compound  system  functional  remark  result
amorphous In-Ga-Zn oxide (In:Ga:Zn = 10:1:1)  O atom (neighbours Zn at 1.98 Å (which has 5 O), In at 2.13 Å (6 O), In at 2.15 Å (6 O), In at 2.22 Å (7 O)), defect-free, quenched sample 3, 1 eV broadening, energy scale calibrated to ZnO's measured peak  r²SCAN with a full core hole  not checked against measurements; a learned potential made the glass  absolute height of the 1st of 2 peaks in the oxygen K-edge absorption spectrum 0.95 Mb; peak absorption cross section at the oxygen K edge (2nd peak out of 2) 0.75 Mb
methylated amorphous SiO2 with 2.8 Si-CH3/nm² and 1.4 OH/nm² (model of SiOCH)  reaction O-H* + Mo(cht)(CO)3 → O-Mo(CO)3(cht·H)* (Mo(cht)(CO)3 = tricarbonyl(cycloheptatriene)molybdenum), supercell area of 1.45 nm²  rev-vdW-DF2//r²SCAN+rVV10  not checked against measurements; a structure isn't fully relaxed; one patch of a glass that a learned potential made; the slab may have a lower form  reaction energy before product desorption, relative to the separated reactants -0.48 eV
amorphous InGaZnO4  O atom (bonded to 2 In and 1 Ga; 2.73 Å from the defect) at interstitial H (charge -1; as H on metal; nearest metals In at 1.8 Å, Zn at 2.0 Å, In at 2.2 Å, In at 2.7 Å and Zn at 2.8 Å)  HSE06 on r²SCAN geometries  such values missed their lab check; a learned potential made the glass; usually not the lowest form at this charge  nuclear quadrupole coupling constant C_Q of ¹⁷O 5.59 MHz
amorphous In-Ga-Zn-O (In:Ga:Zn = 2:1:2)  In atom (bonded to 5 O; 2.78 Å from the defect) at interstitial H (charge +1; as a hydroxyl; nearest metals In at 2.5 Å, Zn at 2.7 Å, In at 2.8 Å, Ga at 2.9 Å and In at 3.1 Å)  LAK on r²SCAN geometries  such values missed their lab check, which had only other elements; a learned potential made the glass  ¹¹⁵In quadrupole coupling C_Q (eQV_zz/h) 220 MHz
C dangling bond backed by three Si near the nitrided SiO2/4H-SiC interface on the polar faces  1.0 Å into the 4H-SiC from interface 2, the C face, (000-1), of 4H-SiC against nitrided SiO2  HSE06 hybrid DFT  one site in one model; this method failed its lab check  spacing of the (q/q−1) and (q+1/q) charge transition levels, U_eff = ε(q/q−1) − ε(q+1/q), at q = 0 1.92 eV
the gas-phase reaction GeMe3 → GeMe2 + Me  -  PBE0-D3(BJ)  a structure keeps a stray imaginary mode  enthalpy of bond dissociation at 298 K 212.0 kJ mol⁻¹; ΔrS(298 K, 1 bar) 152 J/(mol K)
CH3 on Ir(111) with 7.8 preadsorbed CH per nm²  A = 1.03 nm²  r²SCAN+rVV10//rev-vdW-DF2  the same calculation in rev-vdW-DF2 missed its lab check on clean surfaces  adsorption energy (negative values indicate binding) -1.94 eV; shift in adsorption energy vs. the clean surface (positive if weaker) 0.22 eV
gas-phase electron-impact dissociative ionization CuH2 + e⁻ → H⁺ + CuH + 2e⁻  -  CCSD(T)//ωB97X-D3(BJ)  not checked against measurements  thermodynamic threshold energy at 0 K 14.81 eV